First-principles data

We ran r2SCAN on the (100) surface of Pd4Se [P-421c] (remark: on (100), nearest to Pd) and found that its adsorption energy ΔE_ads of CH4 dissociated into neighboring fragments, calculated with r2SCAN is 0.17 eV.
When the (01-11) surface of CaZn2N2 [P-3m1] is calculated with r2SCAN (remark: on (01−11), C next to Ca, H to N), the adsorption energy ΔE_ads of CH4 dissociated into neighboring fragments, calculated with r2SCAN is 0.58 eV.
We ran r2SCAN on the (001) surface of Na18Ca2Mg20RhBi19 [P4] (remark: on the Na side of (001), C next to Na and Rh, H to Rh) and found that its adsorption energy ΔE_ads of CH4 dissociated into neighboring fragments, calculated with r2SCAN is -0.73 eV.
When the (11-20) surface of La3ZnAlO7 [P63] is calculated with r2SCAN (remark: on (11−20), C next to La, H to O), the adsorption energy ΔE_ads of CH4 dissociated into neighboring fragments, calculated with r2SCAN is 0.65 eV.
We ran r2SCAN on the (0001) surface of Sc15Hf7Al13C28 [R3] (remark: on the HfAl6 side of (0001), C next to Hf, H to C) and found that its adsorption energy ΔE_ads of CH4 dissociated into neighboring fragments, calculated with r2SCAN is -0.28 eV.
When the (11-20) surface of Cs3K3Ge4O [P63mc] is calculated with r2SCAN (remark: on (11−20), C next to Cs, H to O), the adsorption energy ΔE_ads of CH4 dissociated into neighboring fragments, calculated with r2SCAN is -0.27 eV.
We ran r2SCAN on the (100) surface of ThHf7C8 [Fm-3m] (remark: on the HfC side of (100), nearest to C and Hf) and found that its adsorption energy ΔE_ads of CH4 dissociated into neighboring fragments, calculated with r2SCAN is 0.04 eV.
We ran r2SCAN on the (111) surface of LuCu4Ag [F-43m] (remark: on the Lu side of (111), C next to Lu, H to Cu) and found that its adsorption energy ΔE_ads of CH4 dissociated into neighboring fragments, calculated with r2SCAN is 0.19 eV.
We ran r2SCAN on the (001) surface of MgB2C2 [Pbcm] (remark: on (001), C next to Mg, H to C) and found that its adsorption energy ΔE_ads of CH4 dissociated into neighboring fragments, calculated with r2SCAN is -0.85 eV.
When the (135) surface of PrNiIn2 [Cmcm] is calculated with r2SCAN (remark: on (135), next to Ni and Pr), the adsorption energy ΔE_ads of CH4 dissociated into neighboring fragments, calculated with r2SCAN is 0.01 eV.
We ran r2SCAN on the (1110) surface of TiNi6Pt4ZnAl8 [P4/mmm] (remark: on (1 1 10), C next to Ti, H to Pt) and found that its adsorption energy ΔE_ads of CH4 dissociated into neighboring fragments, calculated with r2SCAN is 0.11 eV.
When the (1110) surface of HfNi6Pt4ZnAl8 [I4/mmm] is calculated with r2SCAN (remark: on (1 1 10), C next to Hf, H to Pt), the adsorption energy ΔE_ads of CH4 dissociated into neighboring fragments, calculated with r2SCAN is 0.02 eV.
When the (100) surface of Ba6ZrTi4TaN12 [P21/m] is calculated with r2SCAN (remark: on (100), C next to Ba, H to N), the adsorption energy ΔE_ads of CH4 dissociated into neighboring fragments, calculated with r2SCAN is 0.21 eV.
When the (111) surface of HfGa7Sb8 [F-43m] is calculated with r2SCAN (remark: on the second side of (111), C next to Ga, H to Hf and Sb), the adsorption energy ΔE_ads of CH4 dissociated into neighboring fragments, calculated with r2SCAN is 1.04 eV.
We ran r2SCAN on the (100) surface of ordered OsGe0.25Si0.75 [P21] (remark: on (100), next to Os) and found that its adsorption energy ΔE_ads of CH4 dissociated into neighboring fragments, calculated with r2SCAN is -0.13 eV.
When the (0001) surface of Mg14Rh6IrCu21 [R-3] is calculated with r2SCAN (remark: on the Mg side of (0001), C next to Ir and Mg, H to Ir), the adsorption energy ΔE_ads of CH4 dissociated into neighboring fragments, calculated with r2SCAN is -0.27 eV.